Computed values

Q: What does r2SCAN+rVV10 give for an N dangling bond (backed by three Ga) near the interface of Si3N4 on GaN(1-100) (1.0 Å into the GaN from interface 2, total charge 0, reaction: N• + H2 → N-H + H) (remark: one path at one site in one model; a doubtful saddle; no saddle lies above both ends; more than one step, with one saddle converged; not checked against measurements)?
A: The energy of the transition state relative to the neutral dangling bond alone and H2 in the gas is 0.90 eV.

Q: What does DFT-HSE06 give for an N dangling bond bonded to two Ga and one Al, close to the interface of Si3N4 on polar Al0.25Ga0.75N faces (1.0 Å into the Al0.25Ga0.75N from interface 2, the N face, (000-1), of Al0.25Ga0.75N against Si3N4, total charge 0, reaction: N• + H2 → N-H + H) (remark: one path at one site in one model; the dangling bond's spin starts on another atom; the bonds that change differ from those named; the released atom ends up bonded, not free; an end point may not be fully relaxed; more than one step, with one saddle converged; not checked against measurements)?
A: The energy of the transition state relative to the neutral dangling bond alone and H2 in the gas is 0.76 eV.

Q: What does DFT-HSE06 give for a silicon dangling bond with back bonds to two silicon atoms and one oxygen atom near the interface of HfO2/nitrided SiO2 on (001) silicon (0.4 Å into the Si from interface 4, the lower (001) face of Si against SiO2, total charge 0, reaction: Si• + H2 → Si-H + H) (remark: one path at one site in one model; the released atom ends up bonded, not free; more than one step, with one saddle converged; this method missed its lab check)?
A: The energy of the transition state relative to the neutral dangling bond alone and H2 in the gas is 0.98 eV.

Q: What does r2SCAN+rVV10 give for a dangling bond of N3≡Ga• type near the SiO2 interface with both polar faces of GaN (0.7 Å into the GaN from interface 1, the Ga face, (0001), of GaN against SiO2, total charge 0, reaction: Ga• + H2 → Ga-H + H) (remark: one path at one site in one model; the released atom ends up bonded, not free; not checked against measurements)?
A: The energy of the transition state relative to the neutral dangling bond alone and H2 in the gas is 1.06 eV, the energy of the final state relative to the neutral dangling bond alone and H2 in the gas is 0.44 eV and the reaction energy from separated reactants to separated products is 1.25 eV.